When a neutral Al antisite on the Ga site (site 1 of 3) in GaAlSb2 [No. 8] (supercell size: 36 atoms, reference: pure elements) is calculated with DFT-LDA, the defect formation energy is -0.05 eV. When the (010) face of PdTeSe [No. 14] (6.4 Å slab) is calculated with GGA-PBE, the mean distance to the nearest neighbour is 2.603 Å, the distance between the film's outermost nuclei is 5.059 Å and the shortest distance between two atoms is 2.471 Å.